First-principles data

An O atom (bonded to 2 In and 2 Zn; 2.85 Å from the defect) at an O vacancy (charge +2; the missing O was bonded to 1 In, 1 Ga and 2 Zn; nearest metals In at 2.2 Å, Ga at 2.4 Å, Zn at 2.4 Å, Zn at 2.5 Å and In at 3.6 Å) in a-InGaZnO<sub>4</sub> cooled at a rate of 270 × 10¹² K/s was studied in HSE06 on r2SCAN geometries (remark: such values missed their lab check; a learned potential made the glass), where its ¹⁷O quadrupolar coupling constant C_Q equals -1.96 MHz.
Within r2SCAN, an O atom (bonded to 1 In and 2 Ga at 1.80 to 2.19 Å) in amorphous In-Ga-Zn-O (In:Ga:Zn = 2:1:3) (no defects, quench #1) (remark: such values missed their lab check; a learned potential made the glass; the sign means little, as η is near 1) is found to have a ¹⁷O quadrupolar coupling constant C_Q of 4.30 MHz and an electric-field-gradient (EFG) asymmetry η of 0.90.